Q: What does hybrid DFT (HSE06) give for ordered Ba<sub>0.5</sub>Ca<sub>0.5</sub>Mg<sub>2</sub>Bi<sub>2</sub> (Cmmm) (remark: doubtful: the cell and its end members may not have kept one structure)?
A: The energy of mixing from BaMg2Bi2 and CaMg2Bi2 in the I4/mmm structure is 4.243 meV/atom.

Q: What does PBEsol+DMFT give for FeGaGe (Fddd)?
A: The largest lasting moment of a d shell in the paramagnet is 0.903 μB and the largest instantaneous moment of a d shell is 1.887 μB.

Task: estimate the DFT (r2SCAN) result for La-site Lu in intermetallic LaCo<sub>2</sub> (P6/mmm) (1-in-8 replacement) (remark: doubtful).
Answer: substitution energy -0.25 eV

Task: estimate the DFT (r2SCAN) result for Zr-site Ti (next to 2 C and 4 N) in Hf<sub>3</sub>Zr<sub>3</sub>CN<sub>3</sub> (P1) (1-in-9 replacement) (remark: doubtful: the result may have an error that comes from the set-up or the analysis).
Answer: lattice constant c 8.095 Å

Task: estimate the DFT (LDA) result for the (110) surface of Mg4Ga2N (I41/amd) (6.0 Å film).
Answer: work function 3.62 eV

Task: estimate the DFT (r2SCAN) result for a neutral Ga antisite on the Mn site in intermetallic MnCo<sub>3</sub>Ga<sub>2</sub> (Cmmm) (24-atom supercell).
Answer: density of states within about 0.4 eV of the Fermi level 0.629 states/eV per atom, spin polarisation near the Fermi level 2.98 %, net spin moment of the cell 17.76 μB and largest spin moment on one atom 3.399 μB

Q: What does HSE06+D3 give for AgSbOS (P4/nmm)?
A: The volume is 16.4 Å³ per atom.

Q: What does TM give for Sr2NiGe (R3m) (remark: doubtful: it includes the strain energy of another functional's geometry)?
A: The formation energy is -0.37 eV per atom.

Q: What does DFT (r2SCAN) give for Ni substituting for Co in YCo2SiP (I4mm) (1 in 10)?
A: The density of states within about 0.4 eV of the Fermi level is 0.468 states/eV per atom, the spin polarisation near the Fermi level is 16.22 %, the net spin moment of the cell is 6.222 μB and the largest spin moment on one atom is 0.761 μB.

Task: estimate the hybrid DFT (HSE06) result for a neutral Cu-on-Zn antisite in Mg3Cu2Zn2P4 (P-3m1) (33-atom cell).
Answer: density of states within about 0.4 eV of the Fermi level 0.084 states/eV per atom

Task: estimate the DFT (r2SCAN) result for an ordered Na<sub>0.5</sub>Li<sub>0.5</sub>NbSe<sub>2</sub>(10-10) slab (P-3m1) (15.1 Å thick film).
Answer: mean distance to the nearest neighbour 2.636 Å, distance between the film's outermost nuclei 14.58 Å and shortest distance between two atoms 2.509 Å

Task: estimate the DFT (PBEsol) result for the neutral Fe vacancy (next to 6 Co and 6 Fe) in intermetallic Fe<sub>2</sub>Co<sub>2</sub>Pt (R3m) (35-atom supercell).
Answer: density of states within about 0.4 eV of the Fermi level 1.085 states/eV per atom, spin polarisation near the Fermi level -51.11 %, net spin moment of the cell 60 μB and largest spin moment on one atom 2.736 μB

Task: estimate the DFT (r2SCAN) result for an ordered In<sub>0.5</sub>GaAl<sub>0.5</sub>O<sub>3</sub>(010) slab (C2/c) (9.0 Å thick film).
Answer: ionization potential 6.89 eV

Task: estimate the DFT (r2SCAN) result for a (10-10) slab of TaAs (tantalum arsenide) (P6<sub>3</sub>/mmc) (17.3 Å thick film).
Answer: mean distance to the nearest neighbour 2.582 Å, distance between the film's outermost nuclei 16.77 Å and shortest distance between two atoms 2.486 Å

Q: What does PET-OMat-S (machine-learned potential) give for Te-site Bi (site 4 of 4) in ordered Hg<sub>0.25</sub>Zn<sub>0.75</sub>Te (R3m) (1-in-16 replacement)?
A: The substitution energy is 1.63 eV.

Task: estimate the hybrid DFT (HSE06) result for an intermetallic HfFePtAl(110) slab (F-43m) (4.4 Å thick film) (remark: doubtful).
Answer: work function 4.31 eV